Calculated properties

Compound, Symmetry, Functional, Result
Hf2VCr3, R-3m, DFT-r2SCAN, ε2 at 0.5 eV excluding the intraband (Drude) term 65; ε2 at 0.75 eV excluding the intraband (Drude) term 59; ε2 at 1 eV excluding the intraband (Drude) term 47; ε2 at 1.25 eV excluding the intraband (Drude) term 45; ε2 at 1.5 eV excluding the intraband (Drude) term 39; ε2 at 2 eV excluding the intraband (Drude) term 33
tetragonal DyPd2Ge2, "I4/mmm, tetragonal", DFT-r2SCAN, ε2 at 3 eV excluding the intraband (Drude) term 9.1; ε2 at 5 eV excluding the intraband (Drude) term 8.2